DFT results

Q: What does r2SCAN give for Al$_{2}$InN$_{2}$P (No. 156)?
A: The mean density of states in a window of roughly ±0.4 eV centred on E$_{F}$ is 0.056 states/eV per atom.

Task: estimate the PBE+D3(BJ) result for V substituting for Sn (next to 3 S and 3 Se) in Sn2S3Se (P3m1) (1 in 8).
Answer: cell parameter a 3.690 Å, c lattice constant 11.56 Å, average nearest-neighbor distance at the 6-coordinate dopant site 2.474 Å and relative change in volume per atom -2.397 %

Task: estimate the PBEsol result for Sn replacing Sb (13-fold site) in Ag$_{3}$Co$_{3}$Sb$_{2}$ (No. 99) (12.5% Sn-doped).
Answer: cell parameter a 3.956 Å, c lattice constant 7.948 Å, average nearest-neighbor distance at the 13-coordinate dopant site 2.888 Å and relative change in volume per atom -0.402 %

Task: estimate the WC result for a neutral Ga-on-In antisite in IGZO (No. 160) (28-atom supercell, elemental reference states) (remark: doubtful: it includes the strain energy of another functional's geometry).
Answer: ΔE$_{f}$ -0.35 eV